Calculated properties

Formula, Symmetry, Method, Result, lab value
Ag2SiO3, P212121, DFT (r2SCAN), energy above hull (E_hull) 13 meV/atom; cohesion energy 4.73 eV atom⁻¹; ρ_calc 6.01 g/cc, density 6070 kg/m³ (orthorhombic)
corundum-type Mg4Ta2O9, -, DFT (r2SCAN), energy above hull (E_hull) 0.0 meV/atom; cohesion energy 6.32 eV atom⁻¹; ρ_calc 6.20 g/cc; formation energy E_f calculated with spin–orbit coupling (SOC) -3.096 eV atom⁻¹, -
wurtzite MgTe, -, r2SCAN+rVV10, energy above hull (E_hull) 0.0 meV/atom; cohesion energy 3.19 eV atom⁻¹; ρ_calc 3.77 g/cc; formation energy E_f calculated with spin–orbit coupling (SOC) -1.020 eV atom⁻¹, "density 3.85 g/cm³ (wurtzite), formation enthalpy -209.3 kJ/mol (wurtzite, 298 K); MgTe (phase not stated): cohesive energy 2.86 eV per atom (heats of formation)"
Tl2(SeO3)3, P21/c, r2SCAN+rVV10, energy above hull (E_hull) 0.0 meV/atom; cohesion energy 3.60 eV atom⁻¹; ρ_calc 6.17 g/cc; formation energy E_f calculated with spin–orbit coupling (SOC) -0.839 eV atom⁻¹, -